{"compound": "ScSiSe3", "space_group": "R-3", "system": "(0001) plane strained biaxially by +3%", "method": "r2SCAN+D3(BJ)", "E(ε) − E(0) [meV atom⁻¹]": 16.24, "mean in-plane stress σ∥ (positive = tensile) [GPa]": 3.524}
{"compound": "Cu4PbSiS4Se2", "space_group": "Cm", "system": "(001) plane strained biaxially by -3.6%", "method": "SevenNet-0 (machine-learned potential)", "E(ε) − E(0) [meV atom⁻¹]": 13.15, "mean in-plane stress σ∥ (positive = tensile) [GPa]": -2.878}
{"compound": "Ti2CuAl", "space_group": "Pmmm", "system": "(001) biaxial strain, ε∥ = +3%, ε⊥ = 0", "method": "EAM (force field)", "remark": "doubtful: it relaxed to a cell whose proportions differ from the given one's by over 8%", "E(ε) − E(0) [meV atom⁻¹]": 17.95, "mean in-plane stress σ∥ (positive = tensile) [GPa]": 5.199}
{"compound": "Cu6InSn", "space_group": "P-6m2", "system": "(0001) plane strained biaxially by +1.5%", "method": "PET-OMat-S (machine-learned potential)", "E(ε) − E(0) [meV atom⁻¹]": 3.326, "mean in-plane stress σ∥ (positive = tensile) [GPa]": 2.376}
{"compound": "SrNiSO6", "space_group": "P312", "system": "(0001) plane strained biaxially by +1%", "method": "PET-OMAD-S (machine-learned potential)", "E(ε) − E(0) [meV atom⁻¹]": 2.216, "mean in-plane stress σ∥ (positive = tensile) [GPa]": 3.090}
{"compound": "In5AlP5Sb", "space_group": "P3m1", "system": "[1-100] axis strained uniaxially by +1%", "method": "PBEsol", "E(ε) − E(0) [meV atom⁻¹]": 0.477, "tension-positive uniaxial stress [GPa]": 0.719}
{"compound": "ZnTe (zinc telluride)", "space_group": "P63mc", "system": "(0001) biaxial strain, ε∥ = +2%, ε⊥ = 0", "method": "PBEsol", "E(ε) − E(0) [meV atom⁻¹]": 7.193, "mean in-plane stress σ∥ (positive = tensile) [GPa]": 2.250}
{"compound": "InAlWO6", "space_group": "P-31c", "system": "(11-20) plane strained biaxially by +1.2%", "method": "MACE-MPA-0+D3(BJ) (machine-learned potential)", "E(ε) − E(0) [meV atom⁻¹]": 2.742, "mean in-plane stress σ∥ (positive = tensile) [GPa]": 3.210}